Calculated properties

Task: estimate the r2SCAN+rVV10 result for Rb2SrBr4 in Pbam, No. 55.
Answer: electron effective mass m* 0.41 m_0

Q: What does r2SCAN+U give for NiRuF6 in R-3, No. 148?
A: The electron effective mass m* is 18.00 m_0.

Task: estimate the r2SCAN+rVV10 result for RaMn2As2 in I4/mmm, No. 139.
Answer: electron effective mass m* 0.44 m_0

Task: estimate the r2SCAN result for Cs3CrH6 in Fm-3m, No. 225.
Answer: electron effective mass m* 0.62 m_0

Task: estimate the r2SCAN+rVV10 result for Tl2HgBr4 in C2/m, No. 12.
Answer: electron effective mass m* 0.69 m_0

Task: estimate the r2SCAN+U result for Rb2WCl2F4 in C2/m, No. 12.
Answer: electron effective mass m* 18.00 m_0

Task: estimate the r2SCAN result for half-Heusler TiPtGe in F-43m, No. 216.
Answer: electron effective mass m* 0.64 m_0

Task: estimate the r2SCAN result for Hf2SnF11 in Ibam, No. 72.
Answer: electron effective mass m* 9.30 m_0

Q: What does r2SCAN+rVV10 give for RbAcSiS4 in P21/m?
A: The electron effective mass m* is 1.20 m_0.

Task: estimate the r2SCAN+U+rVV10 result for CrCl3·6H2O in C2/c, No. 15.
Answer: electron effective mass m* 11.00 m_0

Task: estimate the r2SCAN+rVV10 result for K2UNp2Se6 in C2/m, No. 12.
Answer: electron effective mass m* 1.50 m_0

Task: estimate the r2SCAN result for KSn2(AsO4)3 in R-3c, No. 167.
Answer: electron effective mass m* 0.35 m_0

Q: What does r2SCAN+rVV10 give for cesium hexahydroperoxostannate in P-3, No. 147?
A: The electron effective mass m* is 2.10 m_0.

Q: What does r2SCAN give for SrLaCuGaO5 in Cm, No. 8?
A: The electron effective mass m* is 1.40 m_0.

Q: What does r2SCAN+rVV10 give for HgH2SeBr2 in Cmc21, No. 36?
A: The electron effective mass m* is 0.39 m_0.

Task: estimate the r2SCAN result for Na5TbW4O16 in I41/a, No. 88.
Answer: electron effective mass m* 5.10 m_0

Task: estimate the r2SCAN result for NdBi2O4Br in P4/mmm, No. 123.
Answer: electron effective mass m* 0.28 m_0

Q: What does r2SCAN+rVV10 give for GaPSe2S2 in C2, No. 5?
A: The electron effective mass m* is 0.72 m_0.

Task: estimate the r2SCAN+rVV10 result for Cd2SnS4 in I-4.
Answer: electron effective mass m* 0.22 m_0

Task: estimate the r2SCAN+U result for Ba2MnV2O8(OH) in P21/m.
Answer: electron effective mass m* 6.00 m_0

Task: estimate the r2SCAN result for BaBe2N2 in I4/mcm, No. 140.
Answer: electron effective mass m* 0.48 m_0

Q: What does r2SCAN give for LiCoSe2 in P-3m1, No. 164?
A: The electron effective mass m* is 0.77 m_0.

Task: estimate the r2SCAN+rVV10 result for Rb2Li2ZrSe4 in C2/m, No. 12.
Answer: electron effective mass m* 0.58 m_0

Task: estimate the r2SCAN+rVV10 result for C7H6N2S3 in P21/c, No. 14.
Answer: electron effective mass m* 6.10 m_0